{"formula": "orthorhombic K2Cu3AlTe4", "sg": "C222", "xc": "r²SCAN", "magnetic moment [μB per atom]": 0.00}
{"formula": "rhombohedral CrZr15O6N18", "sg": "R3", "xc": "r²SCAN", "magnetic moment [μB per atom]": 0.00}